With hybrid DFT (HSE06), we obtain for cubic Na2ZrF6 (sodium zirconium fluoride) (space group Fm-3m) a net magnetic moment μ of 0.00 μB per atom.
Calculations on orthorhombic BaSr5O6 (barium strontium oxide) (space group Cmmm) with DFT (r2SCAN) yield a net magnetic moment μ of 0.00 μB per atom.
With DFT (r2SCAN), we obtain for TlAgTe (space group Pnma) a net magnetic moment μ of 0.00 μB per atom.
With hybrid DFT (HSE06), we obtain for rhombohedral LaZnNS (space group R3m) a net magnetic moment μ of 0.00 μB per atom.
With r2SCANh, we obtain for LaMoN3 (space group R3c) a net magnetic moment μ of 0.00 μB per atom.
Calculations on tetragonal perovskite PbTiO3 with hybrid DFT (HSE06) yield a net magnetic moment μ of 0.00 μB per atom.
With DFT (r2SCAN), we obtain for orthorhombic MoNiSi (molybdenum nickel silicide) (space group Pnma) a net magnetic moment μ of 0.00 μB per atom.
With hybrid DFT (HSE06), we obtain for orthorhombic TiReF8 (titanium rhenium fluoride) (space group Cmmm) a net magnetic moment μ of 0.00 μB per atom.
With DFT (PBEsol), we obtain for tetragonal TlInSe2 a net magnetic moment μ of 0.00 μB per atom.
Calculations on orthorhombic NaZnN (sodium zinc nitride) (space group Cmme) with r2SCANh yield a net magnetic moment μ of 0.00 μB per atom.
With r2SCAN+D4, we obtain for GeSb4Te4 (space group P-3m1) a net magnetic moment μ of 0.00 μB per atom.
Calculations on monoclinic Cr4B6O15 (space group P21) with r2SCAN+U (remark: the magnetic order is undecided) yield a net magnetic moment μ of 0.00 μB per atom.
Calculations on cubic LiSrCa2 intermetallic (space group F-43m) with DFT (PBE) yield a net magnetic moment μ of 0.00 μB per atom.
Calculations on cubic KNiBO3 (space group P213) with r2SCAN+U yield a net magnetic moment μ of 0.00 μB per atom.
With DFT (r2SCAN), we obtain for tetragonal V5Se4 (vanadium selenide) (space group I4/m) a net magnetic moment μ of 0.00 μB per atom.
With DFT (PBE), we obtain for cubic Hf4Ru7As6 (hafnium ruthenium arsenide) (space group Im-3m) a net magnetic moment μ of 0.00 μB per atom.
Calculations on orthorhombic DyPt2Ga intermetallic (space group Pnma) with DFT (PBE) (remark: 4f moments left out) yield a net magnetic moment μ of 0.00 μB per atom.
Calculations on hexagonal CuBe3 intermetallic (space group P63/mmc) with DFT (r2SCAN) yield a net magnetic moment μ of 0.00 μB per atom.
Calculations on ReCoP (space group Pnma) with DFT (r2SCAN) yield a net magnetic moment μ of 0.32 μB per atom.
With r2SCAN+U+rVV10, we obtain for monoclinic GaWCl6 (gallium tungsten chloride) (space group P21/m) a net magnetic moment μ of 0.00 μB per atom.
Calculations on orthorhombic LiSiBO4 (space group C2221) with DFT (r2SCAN) yield a net magnetic moment μ of 0.00 μB per atom.
Calculations on cubic Sc3CdN (scandium cadmium nitride) (space group Pm-3m) with DFT (PBE) yield a net magnetic moment μ of 0.00 μB per atom.
Calculations on SiO2 (space group Ama2) with r2SCAN0 yield a net magnetic moment μ of 0.00 μB per atom.
Calculations on cubic ScZrAl4 intermetallic (space group F-43m) with DFT (r2SCAN) yield a net magnetic moment μ of 0.00 μB per atom.